Simulation summary

| crystal | system | method | remark | initial-state Zn 1s binding-energy shift (relative to its element's mean in the defect-free film) [eV] | initial-state Zn 1s binding-energy shift (relative to the same atom without the defect) [eV] |
|---|---|---|---|---|---|
| reduced-density amorphous InGaZnO<sub>4</sub> (ρ = 5.53 g cm⁻³) | Zn atom (bonded to 4 O; to 5 O without the defect; 2.51 Å from the defect) at an O vacancy (charge 0; the missing O was bonded to 2 Ga and 3 Zn; nearest metals Zn at 1.7 Å, Ga at 1.7 Å, Ga at 2.3 Å, Zn at 2.4 Å and Zn at 2.5 Å) | r2SCAN meta-GGA | not checked against measurements; a learned potential made the glass; with the core hole its sign may differ | 0.38 | 0.30 |